Sc3SeP2 (Immm) | DFT-HSE06 | incompressibility 100 GPa